Calculated properties

| formula | space group | case | theory | remark | result |
|---|---|---|---|---|---|
| (110) surface of molybdenum carrying 0.9 Cl per nm² on the terrace | - | etch step *MoCl3 + *Cl → MoCl4(g) (the Mo is an adatom, and takes Cl from the terrace), 1.12 nm² cell | rev-vdW-DF2//r2SCAN+rVV10 | not checked against measurements; the initial surface has a lower form | E(adsorbed product, lowest form found) − E(reactant state) 0.18 eV |
| low-density a-InGaZnO4 (ρ = 5.24 g/cm³) | - | O atom (bonded to 2 Ga and 2 Zn at 1.96 to 2.07 Å), defect-free, quenched sample 6 | r2SCAN meta-GGA | such values missed their lab check; a learned potential made the glass | NQCC C_Q for ¹⁷O 1.77 MHz; asymmetry parameter of the nuclear quadrupole interaction 0.72 |
| TiN(111) slab capped by a complete O plane in place of the next N plane, with one O–H bond per three capping O atoms | - | Cl atom (bonded to Mo; accepting an H bond from O; one of 3 alike) of intact adsorbed MoCl5, coverage 1.08 per nm² | PBEsol ΔSCF on r2SCAN+rVV10 geometries | not checked against measurements; an idealized termination; may be in another magnetic state; a bond of the surface opens | Cl 2p3/2 XPS chemical shift referenced to Cl bonded to H in the free HCl molecule after addition of the adsorbate-free surface's work function -6.13 eV |
| third transition state in the aqueous cleavage of the Ga-O bond of Ga(OH)2(H2O)-OIn(OH)2(H2O) (a cluster model of an oxide of In, Ga, Zn or Sn, such as IGZO or ITO) by HF with H3O⁺ | - | 3 further explicit waters, etchant at 1 mol/L, its parts already together, a path on which the metal first binds the new group; at this point: Ga-O breaks and H transfer | ωB97M-V/SMD//B3LYP-D4 | - | bond order (Wiberg) of the Ga–O linkage to the departing fragment 0.20; charge of the central Ga in Knizia's intrinsic atomic orbital scheme 1.39 e; IAO partial charge of the leaving oxygen atom -0.69 e |
| interstitial H in amorphous In-Ga-Zn oxide (In:Ga:Zn = 2:1:2) | - | charge -1, with H bonded to Zn at 1.64 Å, In at 2.07 Å, and 2.56 Å from the nearest O | r2SCAN meta-GGA | a learned potential made the glass; this method's wavenumbers just missed their lab check | highest-frequency H vibrational mode (harmonic) 1493 cm⁻¹; q_Bader(H) -0.45 e |
| tungsten on gallium's site with extra hydrogen near the interface of amorphous SiO2 on amorphous InGaZnO4, model 2 | - | 2.5 Å into the amorphous InGaZnO4 from interface 1 | HSE06 hybrid DFT | one site in one model; the passivant doesn't stay bonded at the defect; its depth differs with its charge; this method missed its lab check | isotropic In-115 hyperfine coupling constant of the atom with the largest spin density, charge state +3 7386.9 MHz |
| atomic H adsorbed on Ru(0001) precovered with 1.9 dmbd per nm² | - | 1.59 nm² cell, dmbd: 2,3-dimethylbutadiene | rev-vdW-DF2 | this method missed its lab check on clean surfaces; the clean surface's cell may differ in width | coverage-induced change in adsorption energy from the clean surface (positive if weaker) -0.01 eV |
| hydroxyl-terminated monoclinic HfO2(-111) with 2.3 terminal and 2.3 bridged OH per nm² | - | band of the O-H stretch of hydrogen-bonded OH bonded to two Hf (the higher in wavenumber of 2 such; one mode per cell) at the reacting site after the step O-H* + Hf(OMe)4 → O-Hf(OMe)3* + MeOH, 1.3 nm² cell | r2SCAN+rVV10 | not checked against measurements; the product may have lower forms | out-of-plane IR intensity per cell 32 km/mol |
| gas-phase reaction AlH2(MeCp) → AlH2 + MeCp | - | - | PBE0-D3(BJ) | not checked against measurements | enthalpy change for the reaction at 298 K 327.4 kJ/mol; reaction entropy ΔS at T = 298 K and p = 1 bar 178 J/(mol K) |
| an extra Rh atom in fluorosilicate glass (SiOF) with 7% F | - | Fermi level at mid-gap | DD-PBE0 on r2SCAN geometries | not checked against measurements; the glass is a bond-switching model | stable charge state q 1 e |
| H-covered Si0.5Ge0.5(100)-(2×1) in which both atoms of every dimer carry one H each | - | reaction SiH3Me → SiH2Me* + H* (opening one of the surface's Si-Ge bonds; SiH3Me = methylsilane), 1.22 nm² cell | r2SCAN+rVV10 | one random arrangement of the alloy | dTS(Si–Ge) of the bond formed in the reaction 3.57 Å; dTS(H–Si) of the bond formed in the reaction 1.69 Å; dTS(Si–H) of the bond cleaved in the reaction 1.56 Å; dTS(Ge–Si) of the bond cleaved in the reaction 3.48 Å; lower bound on the imaginary frequency of the transition state 110 cm⁻¹; zero-point energy difference between the transition state and the separated reactants -0.02 eV |
| aqueous-phase scission of the silicon–oxygen bond in Si(OH)3-OSiH3 (a molecular model for SiO2) by the OH⁻ ion | - | 3 further explicit waters, etchant at 1 mol/L, associative path | ωB97M-V/SMD//B3LYP-D4 | this method missed its lab check; the change with temperature is unreliable | largest free energy barrier at 80 °C measured from the reactants or any preceding minimum 56.6 kJ/mol; log₁₀(k_TST/s⁻¹) per bond (80 °C, [etchant] = 1 M) 4.5 |
| solid Rh(C5H4NO2)(CO)2 (C5H4NO2 has SMILES O=c1ccccn1[O-]) | - | molecular crystal, space group P21/c, 4 formula units per primitive cell | rev-vdW-DF2 | this method missed its lab check on differences between like compounds; this functional's sublimation energies depend on the pseudopotentials | energy of sublimation in the static-lattice approximation 104.0 kJ/mol; sublimation enthalpy at 298 K from the static energy with a −2RT correction 99.1 kJ/mol; energy cost of breaking up the lattice into free molecules without geometry relaxation 106.5 kJ/mol; negative of the intramolecular strain energy in the crystal -2.5 kJ/mol |
| Nb substituting for Ta in amorphous Ta2N | - | mean over sites | PBEsol on r2SCAN geometries | not checked against measurements; a learned potential made the glass | energy of substitution with Nb and Ta chemical potentials taken from the bulk elements -0.09 eV |
| splitting of surface-bound Ta(HBr)(NH2)Br2 into surface-bound Ta(NH2)Br2 and HBr on the nitrogen-terminated (10-11) face of the epsilon phase of TaN | - | - | RPBE//rev-vdW-DF2 | this method puts whole depositions too far uphill | reaction energy with each species adsorbed separately -0.50 eV |
| reaction Al(N(CH3)2)(dmap)* → Al(dmap)* + N(CH3)2* on Al/Ni-terminated NiAl(110) | - | dmap: 1-dimethylamino-2-propoxide | harmonic transition-state theory on rev-vdW-DF2 | this method missed its lab check on barriers | log10(k1/s⁻¹), forward step, T = 200 °C 2.6; log10(k1/s⁻¹), forward step, T = 300 °C 4.5; log10(k1/s⁻¹), forward step, T = 400 °C 5.8; log10 of the reverse rate coefficient in s⁻¹ per surface site at 300 °C, for unit coverages of the reacting species 11.0 |
| gas-phase electron-impact dissociative ionization CoOI2 + e⁻ → O⁺ + CoI2 + 2e⁻ | - | - | CCSD(T)//ωB97X-D3(BJ) | not checked against measurements; a large triples correction; a ground state's spin is unsure | 0 K thermochemical limit for the reaction 15.46 eV |
| platinum | Fm-3m, no. 225 | substitutional Ti on the Pt site at the maximum of the generalized stacking fault energy (GSFE) curve for 1/6[11-2] slip on the (111) plane | r2SCAN meta-GGA | not checked against measurements; the reference site may not be converged | segregation energy at the site closest to the fault plane (negative = bound) 0.017 eV; ΔE_seg (most favorable site near the fault, negative = segregation favored) -0.059 eV; change in fault energy per 1% of sites, estimated for a dilute random solid solution -5.1 mJ/m² |
| In-Ga-O in the amorphous phase (In:Ga at. ratio 1:2) | - | O atom (bonded to 2 In and 1 Ga at 1.87 to 2.05 Å), defect-free, quenched sample 1 | HSE06 on r2SCAN geometries | such values missed their lab check; a learned potential made the glass | NQCC C_Q for ¹⁷O 5.48 MHz |
| scandium aluminum nitride (ScAl7N8) | Cm, no. 8 | Al-site Fe, an ordered alloy, on the 2a site with 4 N neighbours at a mean 1.91 Å, with the pure elements as reservoirs | r2SCAN with HSE06 band edges | not checked against measurements | defect formation enthalpy with the Fermi energy at midgap 3.34 eV; most stable charge state with the Fermi level at midgap 0.00 e |
| 4-layer-thick WSe2 film with an AbA/CaC/AbA/BaB layer sequence | - | sites lettered from the bottom, anions in capitals | rev-vdW-DF2 | not checked against measurements | vacuum-aligned VBM (upper-side vacuum) -5.123 eV; E_CBM − E_vac (top side) -4.033 eV |
| gaseous PdI2 | - | name: palladium diiodide | ωB97M-V//ωB97X-D3(BJ) | - | cation energy change on optimisation from the neutral molecule's geometry (cation isomerises) -0.68 eV; energy of the relaxed anion relative to the anion at the neutral geometry -1.33 eV |
| interstitial O at the coincidence interface of Si-terminated CoSi2(111) with Ta-terminated WC-type TaN(0001) | - | one solute atom per 0.86 nm², matched at 7:12 surface cells, rotated by 10.9°, TaN strained by -2.2% and -2.2% | r2SCAN meta-GGA | this method missed its lab check; an idealized interface, with no sites tried inside the TaN; the conductor would break within itself first | Rice-Wang change in work of separation per solute atom, solute on the TaN fracture surface (negative if embrittling) -3.04 eV; change in work of separation per unit area, solute on the TaN fracture surface -0.57 J/m^2 |
| w-AlN:(Ca,O) with Ca substituting 4.17% of cations and O substituting 4.17% of anions | - | stress-free, one quasi-random Al46Ca2N46O2 cell, uniform polarization reversal through the layered hexagonal structure | r2SCAN+rVV10 | not checked against measurements | barrier height for polarization switching 214.5 meV per formula unit; energy of the switched state referenced to the as-built state, dopants staying on the same sites 3.3 meV per formula unit; half the switched polarization along c 129.2 μC cm⁻² |
| scandium trialuminide | Pm-3m, no. 221 | (100) face, outer planes as cut: Al2/AlSc/Al2/AlSc at depths of 0.0/2.0/4.1/6.1 Å | RPBE//rev-vdW-DF2 | not checked against measurements | surface energy σ (at mid-range chemical potentials) 1.22 J/m^2 |
| a layer of atomic N on the Al-terminated θ-CuAl2(001) surface | - | 9.6 N atoms/nm² | RPBE on rescaled rev-vdW-DF2 geometries | the same calculation in rev-vdW-DF2 missed its lab check on pure metals; the layer reconstructs the surface, and other reconstructions may be lower; metastable, as a structure with another adatom moved lies lower | mean adsorption energy per N atom (N taken from gaseous NH3 minus 3/2 H2, negative if exothermic) -0.18 eV |
| diamond (carbon) | - | As at a substitutional site neighboring an interstitial H atom, in its lowest form at each charge | HSE06 hybrid DFT | the pair may not be bound | relaxation volume (charge state +1, electron reservoir at the VBM) 15.7 Å3; relaxation volume for q = +1, EF at the CBM 16.6 Å3; lowest (most negative or least positive) strain derivative of the formation energy among defect orientations, (001) biaxial tension, charge state +1, Fermi level at the valence band maximum -848 meV/%; biaxial strain coefficient of the defect formation energy ((001) plane, tensile positive), highest value over all orientations, charge state +1, Fermi energy at the valence-band edge -741 meV/%; strain sensitivity of the defect formation energy under [110] uniaxial tensile stress, signed minimum over orientations (q = +1, Fermi level at VBM) -534 meV/%; max. dE_f/dε over orientations (uniaxial stress ∥ [110], tensile ε > 0, q = +1, EF = E_VBM) -306 meV/% |
| amorphous SiO2 with 4.1 Si-CH3 groups/nm² | - | C atom (in a molecule with no bond to the surface; bonded to 3 H and C; one of 3 alike) of intact adsorbed dicobalt hexacarbonyl tert-butylacetylene, coverage 0.69 per nm² | PBEsol ΔSCF on r2SCAN+rVV10 geometries | not checked against measurements; one small patch, and a learned potential made the glass | core-level C 1s binding-energy shift (relative to C bonded to 3 H and C in gaseous CCTBA) -1.14 eV |
| Cu2O(100) with 5.6 bridging OH per nm² (a model of copper's native oxide) | - | reaction O-H* + Ru(acac)2(CO)2 → O-Ru(acac)(CO)2* + Hacac (Ru(acac)2(CO)2 = bis(acetylacetonato)dicarbonylruthenium), 1.43 nm² cell | r2SCAN+rVV10 | not checked against measurements | reaction energy from the separated reactants to the adsorbed products -0.91 eV; reaction energy from the separated reactants to the separated products 0.50 eV; energy required to desorb the gaseous product 1.41 eV |
| Ruddlesden-Popper Sr4Ti3O10 with 4 Ca for Sr in 2 formula units | - | lowest arrangement found, stress-free, space group Aea2, the ideal Ruddlesden-Popper cell's axes a ≤ b | DFT (PBEsol) | the same calculation in r2SCAN+rVV10 missed its lab check; the Ruddlesden-Popper cell can't hold tilts that may lower it; the cell is polar, so this may be a frozen ferroelectric's response | soft-mode frequency (E ∥ a) 90 cm⁻¹; soft-mode wavenumber along b 90 cm⁻¹; soft-mode frequency ωs in the c direction 189 cm⁻¹; fraction of the a-axis ionic permittivity due to the soft mode 0.14; relative contribution of the soft mode to the lattice dielectric constant along b 0.14; soft-mode fraction of the ionic dielectric constant along c 0.33 |
| polar o-phase of Hf0.5Zr0.5O2 (Pca2_1) with Sn substituting 6.25% of the cations and 1.56% of the O sites left vacant without charge compensation | - | stress-free, one quasi-random Hf15Zr15Sn2O63 cell, uniform polarization reversal through the tetragonal structure | r2SCAN+rVV10 | not checked against measurements | barrier height for polarization switching 55.7 meV per formula unit; energy of the switched state referenced to the as-built state, dopants staying on the same sites 30.4 meV per formula unit; half the switched polarization along c 48.4 μC cm⁻² |
| AsBr + H⁻ channel of DEA to gaseous AsHBr | - | - | ωB97M-V//ωB97X-D3(BJ) | not checked against measurements | 0 K thermochemical limit for the reaction 1.99 eV |